{"formula": "GaInO4Zn", "sg": "R3m", "case": "S_O defect, ordered model, O site with 1 Ga and 3 Zn neighbors, q = 0", "xc": "PBEsol", "remark": "its small supercell probably lowers the symmetry", "on-site force constant of S along the softest direction [eV/Å²]": 12.4, "middle eigenvalue of the on-site force-constant matrix of S [eV/Å²]": 13.8, "maximum principal value of the onsite force-constant tensor Φ_ii of the sulfur atom [eV/Å²]": 13.8}
{"formula": "dissociative attachment process e + SiBr2I → I + SiBr2⁻ in the gas phase", "xc": "r2SCAN-D4//ωB97X-D3(BJ)", "remark": "not checked against measurements", "thermodynamic threshold (T = 0 K) [eV]": 0.14}
{"formula": "the aqueous cleavage of the Si-H bond of SiH(SiH3)2-H (a cluster model of silicon) by water", "case": "4 further explicit waters, in pure water, associative path", "xc": "ωB97M-V/SMD//B3LYP-D4", "remark": "this method missed its lab check", "electronic energy of the pre-reaction complex with respect to the separated reactants [kJ/mol]": -21.4, "electronic energy of the first transition structure (Si–O formation accompanied by 2 H transfers) measured from the reactants at infinite separation [kJ/mol]": 70.6, "E_el(adduct intermediate) − E_el(separated reactants) [kJ/mol]": 64.7, "electronic energy of the second transition state relative to the separated reactants (Si-H breaks and 2 H transfers) [kJ/mol]": 80.1, "ΔE_elec of the product complex vs. separated reactants [kJ/mol]": -53.0}
{"formula": "O vacancy near the amorphous Al2O3/amorphous InGa3Zn2O8 interface", "case": "0.3 Å from interface 1 on the amorphous InGa3Zn2O8 side", "xc": "TASK", "remark": "one site in one model; a metastable level in HSE06; the glass itself may hold the carrier; includes a wider rearrangement of the stack; a lower structure may be missing; the same calculation in HSE06 missed its lab check", "+2/+1 CTL referenced to the VBM of amorphous InGa3Zn2O8 [eV]": 2.38}
{"formula": "W", "sg": "Im-3m", "case": "O diffusing interstitially, O in 5-fold W coordination at the rate-determining saddle point for three-dimensional diffusion", "xc": "r²SCAN", "closest O-W contact [angstrom]": 1.93, "d(O–nearest ideal W site) [angstrom]": 1.62, "oxygen hopping distance [angstrom]": 1.00}
{"formula": "Si", "sg": "Fd-3m", "case": "Sn on Si's site at the coherent twin boundary on (111), charge state 0", "xc": "PBEsol on rescaled r2SCAN geometries (VASP)", "remark": "not checked against measurements", "ΔE_seg (site adjacent to the fault plane, nearest position, negative = segregation favored) [eV]": -0.049}
{"formula": "non-crystalline Ga2O3", "case": "reaction Ga-O + H2O → Ga-OH + H-O of one molecule with one Ga-O bond, one typical bond, r = 1.84 Å, θ(Ga–O–Ga) = 114°/114° to it, nearest neighbors of attacked Ga: 4 O, of leaving O: 3 Ga", "xc": "PBE0-D3(BJ) on r2SCAN+rVV10 geometries", "remark": "a learned potential made the glass", "computed electronic gap of the cell at k = 0 before the gas molecule enters [eV]": 4.52, "computed zone-centre energy gap of the cell before the neighbouring molecule reacts [eV]": 4.51}
{"formula": "unsupported (001) nanosheet comprising 6 cationic layers of orthorhombic Pca21-HfO2", "case": "polar axis c, 1×2 cell, with 2 × (OH⁻ added on the positive face and H⁺ added on the negative face), doped with 1 Y for Hf and 1 interstitial H per 52 Å² cell, dopants in the outermost cation layer at the polarization's negative face", "xc": "one-shot HSE06 on r2SCAN+rVV10 orbitals and geometries", "remark": "not checked against measurements", "solution energy (taking up bixbyite Y2O3 and H2O and giving off monoclinic HfO2) [eV per Y]": -1.586}
{"formula": "gaseous S(O)H", "case": "name: hydridooxosulfur", "xc": "ωB97X-D3(BJ)", "Hirshfeld charge q(S) [e]": 0.20, "Hirshfeld charge q(O) [e]": -0.26, "Hirshfeld charge q(H) [e]": 0.06, "Hirshfeld spin density on S": 0.52, "Hirshfeld spin density on O": 0.46, "Hirshfeld spin density on H": 0.02}
{"formula": "gaseous propane (C3H8)", "case": "C atom (bonded to 2 H and 2 C), isolated molecule", "xc": "RPBE ΔSCF on r2SCAN+rVV10 geometries", "C 1s ionization potential (IP, relative to vacuum, aligned to one experimental line) [eV]": 290.64, "ΔBE(C 1s) vs. gas-phase CH4 (reference C bonded to 4 H) [eV]": -0.20}
{"formula": "GaP", "sg": "F-43m", "case": "stretched along [100], otherwise unconstrained", "xc": "r²SCAN", "minimum Ga–P distance at maximum stress among atoms that are neighbors in the unstrained crystal [angstrom]": 2.57, "longest Ga-P distance at maximum stress among pairs that are neighbours in the undeformed lattice [angstrom]": 2.57}
{"formula": "layered hexagonal (held flat) AlN with Lu on 8.33% of the cation sites", "case": "clamped to the wurtzite phase's (0001) plane at 0% biaxial strain, one quasi-random Al44Lu4N48 cell", "xc": "r²SCAN", "remark": "not checked against measurements", "energy relative to the wurtzite film [meV per formula unit]": 407.2}
{"formula": "ScF3(100) (5-fold-coordinated site)", "case": "ligand transfer F* + AlCl(CH3)2 → CH3* + AlFCl(CH3), which hands CH3 to a top Sc atom (originally bonded to 5 F), periodic surface cell, 1.62 nm² in area", "xc": "transition-state theory on ωB97M-V//r2SCAN+rVV10", "remark": "r2SCAN+rVV10 missed its lab check on barriers; a higher saddle may lie on the way; a lower path may exist; the barrier may be largely the molecule's release from another site; the products lie above the transition state", "base-10 logarithm of the forward rate constant in s⁻¹ at 150 °C, with the adsorbed state as the initial state": 3.0, "base-10 logarithm of the forward rate constant in s⁻¹ at 250 °C, with the adsorbed state as the initial state": 4.6, "base-10 logarithm of the forward rate constant in s⁻¹ at 350 °C, with the adsorbed state as the initial state": 5.6}
{"formula": "the gas-phase dissociative electron attachment e⁻ + Si(NMe2)(OMe) → Si(NMe2) + OCH3⁻", "xc": "CCSD(T)//ωB97X-D3(BJ)", "remark": "not checked against measurements", "thermodynamic threshold (T = 0 K) [eV]": 3.07}
{"formula": "the reaction SiClN(CH3)2* → SiN(CH3)2* + Cl* on Si-terminated Mo3Si(110)", "xc": "r2SCAN+rVV10//rev-vdW-DF2", "remark": "not checked against measurements", "ΔE_r (each adsorbed species calculated separately) [eV]": 0.35}
{"formula": "PtCl2(CO)2 + SiH2Cl2 → Pt(SiH2Cl)Cl3(CO)2 (gas phase, oxidative addition)", "xc": "ωB97X-D3(BJ)", "Hirshfeld partial charge on Pt in the reaction product [e]": 0.39}